Simulation summary

1. Li4Ca(BO3)2 in Pnnm, La on Ca's site, in the growth that favours it most: r2SCAN with HSE06 band edges (remark: further charges may be stable) formation energy with Fermi level in mid gap -0.45 eV
2. MgP2O6 in C2/c, N on O's site, site 8f at 0.08 0.11 0.15, in the growth that favours it most: r2SCAN with HSE06 band edges (remark: further charges may be stable) formation energy with Fermi level at valence band top (charge 0) 2.34 eV, formation energy with Fermi level at valence band top (charge -1) 4.83 eV
3. bismuth vanadate(011) in No. 60, top layer BiO (out of BiVO2), then O, VO (out of BiVO2) and O: r2SCAN meta-GGA surface energy 0.57 J/m2
4. BaWTeO5F2 in P21/c, F on O's site, site 4e at 0.41 0.25 0.99, in the growth that favours it most: r2SCAN with HSE06 band edges (remark: further charges may be stable) formation energy with Fermi level at valence band top (charge +1) -2.04 eV